DFT results

compound & symmetry & method & density [g/cm³] & mean distance to the nearest neighbour [Å] & lattice constant a [Å] & lattice constant b [Å] & lattice constant c [Å] & β of the conventional cell [°] \\
\hline
SrSi4O9 & C2 & r2SCAN meta-GGA & 3.731 & 1.699 & 6.988 & 11.03 & 4.367 & 114.5 \\